DFT results

At the rev-vdW-DF2 level, the reaction MoCp(CO)2(NO)* → MoCp(CO)2* + NO* on Mo(110) precovered with 1.1 (Cp) per nm² (1.75 nm² cell) (remark: this method missed its lab check on clean surfaces' barriers; only an estimate, as no saddle converged) shows an apparent activation barrier, referenced to the gas-phase reactant of -5.67 eV.

At the optB88-vdW//rev-vdW-DF2 level, the reaction Rh(cod)(Cp)* → Rh(cod)* + (Cp)* on Rh(111) precovered with 3.8 NH per nm² (1.57 nm² cell, cod: 1,5-cyclooctadiene) (remark: the same calculation in rev-vdW-DF2 missed its lab check on clean surfaces' barriers; any barrier to entering the layer is left out; only an estimate, as no saddle converged) shows an apparent activation barrier, referenced to the gas-phase reactant of -0.18 eV.

According to RPBE//rev-vdW-DF2, the reaction Ru(EtCp)2* → Ru(cyclo[C(CHCH3)CHCHCHCH])(EtCp)* + H* on Ru(0001) precovered with 10.1 H per nm² (1.59 nm² cell) (remark: the search may have missed a lower arrangement of the layer; any barrier to entering the layer is left out) has an apparent activation barrier, referenced to the gas-phase reactant of 1.64 eV.